Calculated properties

DFT (r2SCAN) run on W (Im-3m), constant hydrostatic P = −2 GPa, tension ∥ [111], other σij relaxed, σ and ε referenced to the state under P alone finished: lateral strain in the [1-10] direction at 15% elongation = -3.9 %, lateral strain in the [1-10] direction at 17.5% elongation = -4.4 %, lateral strain in the [1-10] direction at 20% elongation = -4.8 %, lateral strain in the [1-10] direction at 22.5% elongation = -5.3 %, lateral strain in the [1-10] direction at 25% elongation = -5.8 %, lateral strain in the [1-10] direction at 27.5% elongation = -6.4 %